## Mn<sub>4</sub>RuCo<sub>3</sub> [Pmmm], substitutional Zn on the Co site (ZnCo) (site 1 of 2), 1 in 12
r2SCAN+rVV10 results
substitution energy: 0.05 eV